Within RPBE, AlAs (F-43m) (in tension along [111], other stresses relaxed) is found to have a σ_true at 15% tensile strain of 12.1 GPa, a σ_true at 16.2% tensile strain of 12.1 GPa, a σ_true at 17.5% tensile strain of 12.1 GPa and a σ_true at 20% tensile strain of 11.3 GPa.

Within transition-state theory on ωB97M-V//r2SCAN+rVV10, the reaction O-H* + Hf(MeCp)2Me(OMe) → O-Hf(MeCp)2(OMe)* + CH4 (Hf(MeCp)2Me(OMe) = methoxo(methyl)bis(methylcyclopentadienyl)hafnium) at a full inhibitor layer of trimethoxy(propyl)silane (bound by Si(nPr)(OMe)3 + H* → SiC5H13O2* + CH4O; 2.5 per nm²) on amorphous HfO2 with 6.7 OH per nm² (1.19 nm² cell, gas at 10 Pa) (remark: not checked against measurements; from a constrained structure, not a true saddle; one patch of a glass that a learned potential made; the final products' energy is unknown; with estimated vibrations) is found to have a log10 of the site-normalized net reaction rate in s⁻¹ at 150 °C, with competing channels neglected of -54.0, a log10 of the site-normalized net reaction rate in s⁻¹ at 250 °C, with competing channels neglected of -44.6 and a log10 of the site-normalized net reaction rate in s⁻¹ at 350 °C, with competing channels neglected of -38.2.

An O atom (neighbours Zn at 1.96 Å (which has 4 O), Zn at 1.98 Å (4 O), In at 2.16 Å (5 O), In at 2.28 Å (6 O)) in a-InGaZnO (In:Ga:Zn = 5:1:3) (defect-free, quenched sample 3) was studied in LAK ΔSCF on r2SCAN geometries (remark: not checked against measurements; a learned potential made the glass), where its O 1s XPS binding energy shift vs. the mean over O atoms in the defect-free film equals 0.28 eV.

Within r2SCAN+rVV10, a surface O atom (bonded to Si, and to Ta of the adsorbate; 0.1 Å above the adsorbate-free surface's top heavy atom) beside reacted Ta(NtBu)(NMe2)3 (turned into C10H29N4Ta (with H2 from the slab, on O)) on OH-terminated α-cristobalite SiO2(101) bearing 4.9 single Si–OH groups per square nanometer (coverage 0.61 per nm²) (remark: other products may be lower) is found to have an interatomic distance between bonded O and Si atoms of 1.60 Å and a surface–adsorbate O–Ta bond length of 1.96 Å.

Within PBEsol ΔSCF on r2SCAN+rVV10 geometries, a surface Ti atom (bonded to 6 Si, and to 5 C of the adsorbate; 0.5 Å above the adsorbate-free surface's top heavy atom) beside intact adsorbed Pt(MeCp)Me3 on clean C54-TiSi2(001) (coverage 0.64 per nm²) (remark: its lab check passed, but had no case like this; the thin slab distorts; the surface is metastable, as it has a lower form; partly dissociated, with a bond stretched by over 18%; at best metastable, as a reacted form is lower) is found to have a XPS chemical shift of Ti 2p3/2 from the substrate component of 0.89 eV.

The band of the Mo-O stretch of O bonded to Mo (mixed with the bend of NH bonded to Al and Mo; the higher in wavenumber of 2 such; one mode per cell) at the reacting site after the step N-H* + MoO2Cl2 → N-MoO2Cl* + HCl on NH2/H-terminated AlN(10-10) (one NH2 on each surface Al, one H on each surface N) (0.9 nm² cell) was studied in DFT-PBEsol (remark: not checked against measurements; the product may have lower forms; rough, from few k-points), where its infrared intensity per cell, sum of the two in-plane polarizations equals 71 km/mol.

Within transition-state theory on rev-vdW-DF2//r2SCAN+rVV10, the reaction Mo(CO)6 → MoC6O6(NH2)* (in which the surface's Si-N bond parts, with what it took from the surface in brackets) at a full inhibitor layer of trichloro(propyl)silane (bound by Si(nPr)Cl3 + H* → SiC3H7Cl2* + HCl; 2.6 per nm²) on NH2/NH-terminated amorphous Si3N4 (4.3 NH2/nm², 4.3 NH/nm²) (1.16 nm² cell, gas at 10 Pa) (remark: not checked against measurements; a higher saddle may lie on the way; an unconfirmed saddle; its edge-sharing tetrahedra may be unusually reactive; one patch of a glass that a learned potential made; the slab has a lower form; with estimated vibrations) is found to have a log10(k/s⁻¹) from the adsorbed state at 250 °C of -19.1.

the reaction cyclo[C(CC)CCHCHCH]* → cyclo[CCCHCHCH]* + C2* on Al/Ir-terminated IrAl(110) was studied in rev-vdW-DF2 (remark: a much lower path may exist), where its C···C distance in the TS, breaking bond equals 1.95 Å, its absolute value of the transition-state imaginary frequency, frozen slab equals 439 cm⁻¹, its Q_ads^TS (Bader, net) equals -2.19 e and its change in forward activation energy on including zero-point energy equals -0.06 eV.

Within LC-ωPBE-D3(BJ)/SMD//B3LYP-D4, Sn–O bond cleavage in Sn(OH)3-OSn(OH)3 (a cluster model of SnO2) by F⁻ in aqueous solution (4 further explicit waters, etchant at 1 mol/L, a path on which the metal first binds the new group) (remark: this method missed its lab check; includes the metal's uptake of water; the metal may hold too few waters; forms with a further bridge, which can be much lower, were left out) is found to have a G_rel of the product complex (25 °C, reference: infinitely separated reactants) of -75.0 kJ/mol.

Within DFT-PBEsol, the band of the antisymmetric Mo-Cl stretch of Cl bonded to Mo (the higher in wavenumber of 2 such; one mode per cell) at the reacting site after the step Si-H* + MoCl5 → Si-MoCl4* + HCl on H/Si(100)-(2×1) at 1 ML coverage (one H on each dimerized Si) (1.2 nm² cell) (remark: not checked against measurements; the product may have lower forms) is found to have an infrared band strength per cell for out-of-plane polarisation of 3.0 km/mol.

Within scalar-relativistic LDA, an isolated Al⁰–Au⁰ atom pair (lowest electronic state found, head-on collision, by centre-of-mass energy) (remark: not checked against measurements) is found to have a minimum interatomic separation R_min in a collision at 1000 eV of 0.567 Å and a minimum interatomic separation R_min in a collision at 3000 eV of 0.3947 Å.

Within DFT-r2SCAN, C replacing O near the interface of an amorphous Al2O3 layer on amorphous InGaZnO4 (1.2 Å into the amorphous InGaZnO4 from interface 1) (remark: one site in one model; one charge is only metastable; the glass itself may hold the carrier; includes a wider rearrangement of the stack; the same calculation in HSE06 missed its lab check) is found to have a (+4/0) charge transition level above the a-InGaZnO4 VBM of 2.12 eV, a (+3/+2) charge transition level above the a-InGaZnO4 VBM of 1.68 eV, a (+2/+1) charge transition level above the a-InGaZnO4 VBM of 1.71 eV and a (+1/0) charge transition level above the a-InGaZnO4 VBM of 1.92 eV.